According to r²SCAN ΔSCF on r²SCAN+rVV10 geometries, a surface Y atom (bonded to 5 O, and to O of the adsorbate; 1.4 Å below the adsorbate-free surface's top heavy atom; one of 3 alike) beside reacted HCOOH (split into CHO2 (on Y) and H (on O)) on fluorinated bixbyite Y2O3(111) with a bridging fluorine density of 3.1 × 10¹⁴ cm⁻² (coverage 0.52 per nm²) (remark: its lab check passed, but had no case like this; other products may be lower; less sure for a transition metal in a compound) has a core-level Y 3d5/2 binding-energy shift (relative to the substrate's own line) of 0.58 eV, an initial-state part of the Y 3d5/2 shift (relative to the substrate's own line) of 0.49 eV and a final-state (screening) part of the Y 3d5/2 shift (relative to the substrate's own line) of 0.09 eV.